First-principles data

| formula | symmetry | system | method | remark | result | measured |
|---|---|---|---|---|---|---|
| CeNi$_2$P$_2$ | I4/mmm, no. 139 | +0.8% (100) biaxial strain | r2SCAN | - | calculated band gap 0.00 eV | - |
| Rb4SiO4 | P-1 | -2% uniaxial strain along [100] | r2SCAN | - | lattice constant a 6.600 Å; lattice constant b 6.780 Å; lattice constant c 9.375 Å; density 4.020 g/cm³; mean distance to the nearest neighbour 2.140 Å; shortest distance from Rb to its first shell of neighbours 2.677 Å | - |
| Hg$_2$Cd$_3$Se$_4$Te | Imm2, no. 44 | +1% (100) biaxial strain | HSE06 | - | calculated band gap 0.58 eV | - |
| AgInSeTe | R3m, no. 160 | +2.4% biaxial strain in (0001), no Poisson relaxation | PBEsol | - | density of states within about 0.2 eV of the Fermi level 0.285 states/eV per atom; energy relative to the unstrained cell 11.31 meV/atom; mean in-plane stress, positive in tension 2.529 GPa | - |
| Sn3TiSSe7 | Cm | - | rVV10 | - | lowest optical phonon at the zone centre (negative if imaginary) 23.50 cm⁻¹ | - |
| Hg2Be3Se3Te2 | Cm | - | PBEsol | - | volume 23.2 Å³ per atom | - |
| 1T-TaS2 | P-3m1 | -1% uniaxial strain along [11-20] | r2SCAN+D3(BJ) | - | mean transverse strain 0.210 % | - |
| HfFe$_2$Pd$_9$ | P4/mmm, no. 123 | +2% biaxial strain in (110), no Poisson relaxation | mTASK | - | net magnetic moment 0.77 μB per atom | - |
| PdNi$_7$Ge$_4$ | P$\bar{3}$m1, no. 164 | - | optB88-vdW | doubtful: it includes the strain energy of another functional's geometry | formation energy -0.24 eV per atom | - |
| RuAsSe | P21 | - | PET-OMAD-S (machine-learned potential) | - | lowest optical phonon at the zone centre (negative if imaginary) 104.6 cm⁻¹ | - |
| Mg$_3$HgZn$_4$Se$_8$ | P3m1, no. 156 | -3% biaxial strain in (0001), no Poisson relaxation | r2SCAN | - | energy relative to the unstrained cell 19.63 meV/atom; mean in-plane stress, positive in tension -4.399 GPa | - |
| MgHg$_4$Zn$_3$Se$_8$ | P3m1, no. 156 | - | PET-MAD-S 1.6 (machine-learned potential) | without LO-TO splitting | highest zone-center phonon frequency 310 cm⁻¹ | - |
| MgMoN2 | P63/mmc | +1% uniaxial strain along [11-20], other dimensions held | LDA | - | mean electron effective mass 0.58 electron masses | - |
| Ta$_2$O$_5$ | C2/m, no. 12 | -1.5% (010) biaxial strain | PBEsol | - | calculated band gap 3.11 eV | unstrained Ta2O5 (phase not stated): band gap 3.9 eV |
| Ag2Cu4Al | R3m | - | PET-OMat-S (machine-learned potential) | - | lowest optical phonon at the zone centre (negative if imaginary) 39.03 cm⁻¹ | - |
| Ti$_7$Te | Fm$\bar{3}$m, no. 225 | - | MACE-MPA-0 (machine-learned potential) | - | volume 17.3 Å³ per atom | - |
| Ba$_2$Pt$_4$CuGe$_3$ | P$\bar{4}$m2, no. 115 | in the Ba$_2$Au$_4$CuGe$_3$ lattice | v2-sregTM | - | density of states within about 0.2 eV of the Fermi level 0.567 states/eV per atom | - |
| UAu2 | Cmmm | - | HSE06 | doubtful: it includes the strain energy of another functional's geometry | formation energy -0.55 eV per atom | - |
| USn$_2$ | Cmmm, no. 65 | - | HSE06 | - | net magnetic moment 0.95 μB per atom | - |
| Mn$_4$P$_3$ | C2/m, no. 12 | - | r2SCAN | - | lattice constant a 12.77 Å; lattice constant b 3.315 Å; lattice constant c 8.930 Å; density 5.617 g/cm³; mean distance to the nearest neighbour 2.326 Å; β of the conventional cell 102.2 ° | - |
| VFe2Pt2 | C2/m | +2% uniaxial strain along [010] | r2SCAN | doubtful | density of states within about 0.2 eV of the Fermi level 0.674 states/eV per atom; spin polarisation near the Fermi level -23.98 %; largest spin moment on one atom 3.009 μB | - |
| Ba$_3$CaAg$_4$Se$_2$Te$_2$F$_4$ | I4mm, no. 107 | +1.6% (001) biaxial strain | PBEsol+D3(BJ) | - | calculated smallest direct gap 1.054 eV | - |
| Ba$_3$EuTi$_4$O$_{10}$ | I4/mmm, no. 139 | - | rMS-RPBEl | doubtful: it includes the strain energy of another functional's geometry | formation energy -2.72 eV per atom | - |
| Ir2AgZn5 | I4/mmm | -0.5% uniaxial strain along [100] | PBEsol | - | density of states within about 0.2 eV of the Fermi level 0.366 states/eV per atom; energy relative to the unstrained cell 0.217 meV/atom; uniaxial stress, positive in tension -1.012 GPa | - |
| Nb$_3$W$_4$Mo | P4/mmm, no. 123 | uniaxially strained by -2% along [110] | PBEsol | - | density of states within about 0.2 eV of the Fermi level 0.480 states/eV per atom; energy relative to the unstrained cell 5.644 meV/atom; uniaxial stress, positive in tension -5.429 GPa | - |
| HfZr$_2$CrC$_4$ | P$\bar{1}$, no. 2 | ordered variant in C2/m | HSE03 | - | net magnetic moment 0.26 μB per atom | - |
| B20 PtAl | - | - | r2SCAN+rVV10 | - | density of states within about 0.2 eV of the Fermi level 0.194 states/eV per atom | - |
| BaSnF6 | Fm-3m | - | r2SCAN | - | mean electron effective mass 0.74 electron masses | - |
| rhombohedral Ni$_3$C | - | - | r2SCAN | - | volume 9.6 Å³ per atom | - |
| WMo$_2$Ni$_2$ | I4mm, no. 107 | - | WC | - | density of states within about 0.2 eV of the Fermi level 0.367 states/eV per atom | - |
| MnFe$_4$Pt$_3$Pd$_4$ | Pmmm, no. 47 | - | r2SCAN | not the ground state | density of states within about 0.4 eV of the Fermi level 0.650 states/eV per atom; spin polarisation near the Fermi level -49.93 %; largest spin moment on one atom 3.958 μB | - |
| Cr8N | P42/mnm | - | r2SCAN | - | lowest optical phonon at the zone centre (negative if imaginary) 133.3 cm⁻¹ | - |